Computed values

At the hybrid DFT (HSE06) level, ZrO2 in the monoclinic P21/c phase with cation-site fractions of 6.25% Al and 3.12% Ce and a compensating O-site vacancy fraction of 1.56% (stress-free, one quasi-random Zr29Al2CeO63 cell) (remark: not checked against measurements) shows a smallest pseudocubic lattice constant of 5.147 Å, an intermediate-length cell edge in the pseudocubic setting of 5.176 Å and a longest pseudocubic axis of 5.307 Å.

At the DFT (r2SCAN) level, a Pbcn-phase HfO2 supercell with 12.5 Al and 6.25 Ge substituents per 100 cation sites and 3.12 charge-compensating vacancies per 100 O sites (stress-free, one quasi-random Hf26Al4Ge2O62 cell) (remark: not checked against measurements) shows a smallest pseudocubic lattice constant of 4.844 Å, an intermediate-length cell edge in the pseudocubic setting of 5.146 Å and a longest pseudocubic axis of 5.645 Å.

At the DFT (r2SCAN) level, m-phase ZrO2 (P21/c) with a cerium content of 6.25% of all cations (stress-free, one quasi-random Zr30Ce2O64 cell) shows a smallest pseudocubic lattice constant of 5.184 Å, an intermediate-length cell edge in the pseudocubic setting of 5.241 Å and a longest pseudocubic axis of 5.360 Å.

According to hybrid DFT (HSE06), tetragonal (P42/nmc) ZrO2 with Al on 6.25% of the cation sites, compensating vacancies on 1.56% of the O sites and uncompensated vacancies on 3.12% of the O sites (stress-free, one quasi-random Zr30Al2O61 cell) (remark: not checked against measurements) has a smallest pseudocubic lattice constant of 5.048 Å, an intermediate-length cell edge in the pseudocubic setting of 5.050 Å and a longest pseudocubic axis of 5.171 Å.

According to DFT-PBEsol, antipolar orthorhombic Pbca ZrO2 with a germanium cation fraction of 6.25% (clamped to the polar phase's (111) plane at -2% biaxial strain, in its own lowest orientation, one quasi-random Zr30Ge2O64 cell) (remark: not checked against measurements) has a smallest pseudocubic lattice constant of 4.984 Å, an intermediate-length cell edge in the pseudocubic setting of 5.027 Å and a longest pseudocubic axis of 5.207 Å.

At the r²SCAN+rVV10 level, tetragonal (P42/nmc) Hf0.5Zr0.5O2 with Y on 12.5% of the cation sites and W on 6.25% of the cation sites (stress-free, one quasi-random Hf13Zr13Y4W2O64 cell) (remark: not checked against measurements; the tetragonal cell is distorted, and is tetragonal only on average) shows a smallest pseudocubic lattice constant of 5.079 Å, an intermediate-length cell edge in the pseudocubic setting of 5.127 Å and a longest pseudocubic axis of 5.263 Å.

According to DFT (r2SCAN), t-ZrO2:Cr (P42/nmc) with 18.8% Cr on the cation sublattice and 4.69% charge-compensating V_O on the O sublattice (stress-free, one quasi-random Zr26Cr6O61 cell) (remark: not checked against measurements; the tetragonal cell is distorted, and is tetragonal only on average) has a smallest pseudocubic lattice constant of 5.053 Å, an intermediate-length cell edge in the pseudocubic setting of 5.089 Å and a longest pseudocubic axis of 5.119 Å.

According to hybrid DFT (HSE06), monoclinic (P21/c) ZrO2 with Mg on 3.12% of the cation sites and Nb on 6.25% of the cation sites (stress-free, one quasi-random Zr29Nb2MgO64 cell) (remark: not checked against measurements) has a smallest pseudocubic lattice constant of 5.133 Å, an intermediate-length cell edge in the pseudocubic setting of 5.180 Å and a longest pseudocubic axis of 5.316 Å.

According to DFT (LDA), Hf0.5Zr0.5O2 (polar orthorhombic Pca2₁) doped with Sc on 6.25% of the cation sublattice and charge-balanced by vacancies on 1.56% of O sites (clamped to the polar phase's (111) plane at +1% biaxial strain, in its own lowest orientation, one quasi-random Hf15Zr15Sc2O63 cell) (remark: not checked against measurements) has a smallest pseudocubic lattice constant of 5.012 Å, an intermediate-length cell edge in the pseudocubic setting of 5.048 Å and a longest pseudocubic axis of 5.205 Å.

At the DFT (r2SCAN) level, Hf0.5Zr0.5O2 (polar orthorhombic Pca2₁) doped with Mg on 3.12% of the cation sublattice and charge-balanced by vacancies on 1.56% of O sites (clamped to the polar phase's (001) plane at 0% biaxial strain, in its own lowest orientation, one quasi-random Zr16Hf15MgO63 cell) (remark: not checked against measurements) shows a smallest pseudocubic lattice constant of 5.049 Å, an intermediate-length cell edge in the pseudocubic setting of 5.089 Å and a longest pseudocubic axis of 5.258 Å.

At the DFT (LDA) level, antipolar orthorhombic (Pbca) HfO2 co-doped with 3.12 cat.% Gd and 3.12 cat.% Nb (stress-free, one quasi-random Hf30GdNbO64 cell) (remark: not checked against measurements) shows a smallest pseudocubic lattice constant of 4.957 Å, an intermediate-length cell edge in the pseudocubic setting of 5.009 Å and a longest pseudocubic axis of 5.182 Å.

At the hybrid DFT (HSE06) level, tetragonal (P42/nmc) ZrO2 with Al on 6.25% of the cation sites, compensating vacancies on 1.56% of the O sites and uncompensated vacancies on 1.56% of the O sites (stress-free, one quasi-random Zr30Al2O62 cell) (remark: not checked against measurements) shows a smallest pseudocubic lattice constant of 5.051 Å, an intermediate-length cell edge in the pseudocubic setting of 5.055 Å and a longest pseudocubic axis of 5.184 Å.

According to DFT (r2SCAN), vacancy-compensated Mg-doped HfO2 in the antipolar Pbca structure, 3.12% Mg on cation sites, 1.56% V_O on O sites (clamped to the polar phase's (111) plane at -3% biaxial strain, in its own lowest orientation, one quasi-random Hf31MgO63 cell) (remark: not checked against measurements) has a smallest pseudocubic lattice constant of 4.959 Å, an intermediate-length cell edge in the pseudocubic setting of 5.024 Å and a longest pseudocubic axis of 5.170 Å.

At the r²SCAN+rVV10 level, tetragonal (P42/nmc) Hf0.5Zr0.5O2 with Lu on 6.25% of the cation sites and compensating vacancies on 1.56% of the O sites (clamped to the polar phase's (001) plane at +2% biaxial strain, in its own lowest orientation, one quasi-random Hf15Zr15Lu2O63 cell) (remark: not checked against measurements; the tetragonal cell is distorted, and is tetragonal only on average) shows a smallest pseudocubic lattice constant of 5.147 Å, an intermediate-length cell edge in the pseudocubic setting of 5.152 Å and a longest pseudocubic axis of 5.360 Å.

At the DFT (r2SCAN) level, Ti-doped orthorhombic Pbcn Hf0.5Zr0.5O2 with 6.25% of cation sites doped (clamped to the polar phase's (001) plane at -2% biaxial strain, in its own lowest orientation, one quasi-random Hf15Zr15Ti2O64 cell) (remark: not checked against measurements) shows a smallest pseudocubic lattice constant of 4.930 Å, an intermediate-length cell edge in the pseudocubic setting of 5.160 Å and a longest pseudocubic axis of 5.722 Å.

At the hybrid DFT (HSE06) level, the P21/c monoclinic phase of ZrO2 with Ca dopants on 6.25% of cation sites and W co-dopants on 6.25% (stress-free, one quasi-random Zr28Ca2W2O64 cell) (remark: not checked against measurements) shows a smallest pseudocubic lattice constant of 5.155 Å, an intermediate-length cell edge in the pseudocubic setting of 5.198 Å and a longest pseudocubic axis of 5.329 Å.